Crystal & Method & Remark & Result \\
\hline
CuZn(110)–TeO$_{2}$(101) (paratellurite structure) interface & r2SCAN+rVV10 & this method failed its lab check & W$_{sep}$ 0.85 J m⁻²; interfacial work of adhesion (bounded above by 2γ of the metal) 0.85 J m⁻²; equilibrium wetting angle θ$_{eq}$ 118 deg \\
HoS(100)/SrRuO$_{3}$(010) & r2SCAN+rVV10 & - & W$_{sep}$ 4.87 J m⁻²; shortest nearest-neighbour distance across the interface 2.12 Å; interfacial contact potential -2.42 eV \\
HgIn(01$\bar{1}$2)/Y$_{2}$O$_{3}$(110) & r2SCAN+rVV10 & this method failed a lab check: work of separation & W$_{sep}$ 0.93 J m⁻² \\
NbPd$_{3}$(112)/V$_{2}$AlC(0001) & r2SCAN+rVV10 & - & W$_{sep}$ 5.23 J m⁻²; shortest nearest-neighbour distance across the interface 2.71 Å; interfacial contact potential -0.06 eV \\
WP$_{2}$(010)/SrZn$_{2}$As$_{2}$(10$\bar{1}$1) & r2SCAN+rVV10 & this method failed a lab check: work of separation & W$_{sep}$ 0.70 J m⁻² \\
In(101)–KCl(001) (rock salt structure) interface & r2SCAN+rVV10 & this method failed a lab check: a work of adhesion's change between two substrates & W$_{sep}$ 0.25 J m⁻²; interfacial work of adhesion (bounded above by 2γ of the metal) 0.25 J m⁻²; equilibrium wetting angle θ$_{eq}$ 121 deg \\
TaSi$_{2}$(0001)/VB$_{2}$(10$\bar{1}$1) & r2SCAN+rVV10 & - & W$_{sep}$ 3.53 J m⁻²; shortest nearest-neighbour distance across the interface 2.15 Å; interfacial contact potential -0.37 eV \\
GeSb$_{2}$Te$_{4}$(0001)/CaCd$_{2}$P$_{2}$(0001) & r2SCAN+rVV10 & - & W$_{sep}$ 0.47 J m⁻²; shortest nearest-neighbour distance across the interface 3.02 Å; interfacial dipole energy 0.08 eV \\